First-principles data

crystal & symmetry & functional & result \\
\hline
HgFe(SCN)4 & I-4 & r²SCAN & average Bader volume of Hg 23.9 Å³; average Bader volume of Fe 11.9 Å³; average Bader volume of C 11.6 Å³; average Bader volume of N 20.4 Å³; average Bader volume of S 29.3 Å³ \\
CrF$_6$Ru & R$\bar{3}$ & r2SCAN+U & average Bader volume of Cr 7.5 Å³; average Bader volume of Ru 11.9 Å³; average Bader volume of F 12.7 Å³ \\
KPu$_2$Se$_6$Tl$_3$ & C2/m & r2SCAN+rVV10 & average Bader volume of K 20.8 Å³; average Bader volume of Tl 31.2 Å³; average Bader volume of Pu 20.7 Å³; average Bader volume of Se 34.2 Å³ \\
Bi$_{15}$O$_{24}$Y & Pm & r²SCAN & average Bader volume of Y 14.0 Å³; average Bader volume of Bi 21.1 Å³; average Bader volume of O 14.7 Å³ \\
Na$_2$Se$_6$TiV$_2$ & P$\bar{1}$ & r²SCAN & average Bader volume of Na 9.6 Å³; average Bader volume of Ti 9.7 Å³; average Bader volume of V 10.6 Å³; average Bader volume of Se 32.2 Å³ \\
SnSO4 & P21/c & r²SCAN & average Bader volume of Sn 23.4 Å³; average Bader volume of S 3.5 Å³; average Bader volume of O 15.8 Å³ \\
CoPaUS4 & P-1 & r²SCAN & average Bader volume of Co 12.6 Å³; average Bader volume of Pa 19.4 Å³; average Bader volume of U 20.6 Å³; average Bader volume of S 24.2 Å³ \\
C$_{30}$H$_{22}$Cl$_2$CuN$_2$O$_{12}$ & P$\bar{1}$ & r2SCAN+rVV10 & average Bader volume of N 12.2 Å³; average Bader volume of H 5.7 Å³; average Bader volume of Cu 9.7 Å³; average Bader volume of C 10.4 Å³; average Bader volume of O 16.0 Å³; average Bader volume of Cl 5.4 Å³ \\
Au$_4$GaSn & Cmc2$_1$ & r²SCAN & average Bader volume of Au 21.0 Å³; average Bader volume of Ga 12.8 Å³; average Bader volume of Sn 20.0 Å³ \\
RuScTa$_2$ & Immm & r²SCAN & average Bader volume of Sc 10.3 Å³; average Bader volume of Ta 18.5 Å³; average Bader volume of Ru 22.3 Å³ \\
BaPdSr & P3m1 & r2SCAN+rVV10 & average Bader volume of Ba 42.0 Å³; average Bader volume of Sr 39.1 Å³; average Bader volume of Pd 44.8 Å³ \\
GeO$_3$Sn & R$\bar{3}$ & r²SCAN & average Bader volume of Sn 23.9 Å³; average Bader volume of Ge 8.0 Å³; average Bader volume of O 15.5 Å³ \\